First-principles data

| Crystal | System | Functional | Remark | Al 2p3/2 core-level shift with respect to the substrate line [eV] |
|---|---|---|---|---|
| amorphous Al2O3 with a surface fluorine density of 7.2 nm⁻² | surface Al atom (bonded to F and 4 O, and to O of the adsorbate; 1.7 Å below the adsorbate-free surface's top heavy atom) beside intact adsorbed EtOH, at a coverage of 0.90/nm² | PBEsol ΔSCF on r2SCAN+rVV10 geometries | its lab check passed, but had no case like this; one small patch, and a learned potential made the glass; the surface is metastable, as it has a lower form | 0.65 |
| clean (10-10) surface of AlN | surface Al atom (bonded to 3 N, and to Cl of the adsorbate; level with the adsorbate-free surface's top heavy atom; one of 2 alike) beside intact adsorbed AlCl3, at a coverage of 1.08/nm² | HSE06 ΔSCF on r2SCAN+rVV10 geometries | its lab check passed, but had no case like this; at best metastable, as a reacted form is lower | 0.52 |
| clean (110) surface of RuAl | surface Al atom (bonded to 6 Ru and 2 Al, and to F of the adsorbate; 0.1 Å above the adsorbate-free surface's top heavy atom; one of 2 alike) beside intact adsorbed WF6, at a coverage of 1.00/nm² | RPBE ΔSCF on r2SCAN+rVV10 geometries | its lab check passed, but had no case like this; partly dissociated, with a bond stretched by over 18%; at best metastable, as a reacted form is lower | 0.78 |